crystal & space group & system & theory & remark & theoretical E$_{g}$ [eV] \\
\hline
C$_{14}$H$_{24}$Ge$_{2}$ & C2/m, #12 & - & HSE06+D3 & - & 5.73 \\
AgCuIn$_{2}$S$_{4}$ & I$\bar{4}$2m, #121 & +2.25% shear strain between [001] and [110] & PBEsol+D3(BJ) & doubtful: the gap is so narrow that the bands may be crossed or inverted & 0.12 \\